| compound | space group | case | theory | remark | result |
|---|---|---|---|---|---|
| Pd2Tl3 | P-3m1 | - | PET-OMat-S (machine-learned potential) | without LO-TO splitting | highest phonon wavenumber at q = 0 (without LO–TO splitting) 133 cm^-1 |
| Nb4Mo3Pt | Pmmm | +4.5% biaxial strain in the (001) plane, other dimensions held | GAM | - | mean density of states in a window of roughly ±0.2 eV centred on EF 0.831 states/eV per atom; strain energy 89.13 meV/atom; mean biaxial stress (tension positive) 17.79 GPa |
| BeZn4SeTe4 | Imm2 | +1.5% biaxial strain in the (100) plane | PBEsol | doubtful | average high-frequency dielectric constant 8.509; n∞ (orientational average) 2.917 |
| NaCaCdInBr6 | R3 | - | HSE06 | - | elastic Debye temperature θD 146.0 K |
| ordered ZnSe0.25S0.5Te0.25 | I-4 | +1% biaxial strain in the (100) plane | PBEsol | - | strain energy 1.099 meV/atom; mean biaxial stress (tension positive) 0.795 GPa |
| ordered Mg0.75Hg0.25S0.5Se0.5 | Pmm2 | - | BLYP | - | calculated band-gap energy 1.17 eV |
| Ti3Cu2Pd | P4/mmm | - | LDA | - | mean density of states in a window of roughly ±0.2 eV centred on EF 1.340 states/eV per atom |
| ZrTiSi2O8 | C222 | - | r2SCANh | - | calculated band-gap energy 3.60 eV |
| Ga5P2Sb3 | I-4m2 | - | PET-OMat-S+D3(BJ) (machine-learned potential) | - | elastic stiffness coefficient c44 43.90 GPa; Poisson's ratio (Hill) 0.260; theoretical Vickers hardness (Hv, empirical model) 5.147 GPa; longitudinal sound velocity vl (polycrystalline) 4.527 km s⁻¹; transverse wave speed cT in a polycrystalline solid 2.579 km s⁻¹; elastic Debye temperature θD 291.3 K |
| K2OsZnC6N6 | Fm-3m | - | TASK | - | median optical transition energy E_med 8.906 eV |
| Ca2Mg3Ga | R-3m | - | rMS-RPBEl | - | volume 27.1 A^3/atom |
| W3B2 | P4/mbm | - | MS1 | - | mean density of states in a window of roughly ±0.2 eV centred on EF 0.388 states/eV per atom |
| CrZrAs2 | P-3m1 | - | r2SCAN+rVV10 | - | total magnetic moment per atom 0.00 μB per atom |
| Hf2CN4 | P-3m1 | - | SCAN | - | effective mass of electrons 0.90 mₑ |
| InAlSb2 | P-4m2 | -0.8% biaxial strain in the (001) plane | HSE06 | - | volume 31.8 A^3/atom |
| NaTaOCl4 | C2 | -2.4% biaxial strain in the (100) plane | MACE-MPA-0+D3(BJ) (machine-learned potential) | without LO-TO splitting | highest phonon wavenumber at q = 0 (without LO–TO splitting) 642 cm^-1 |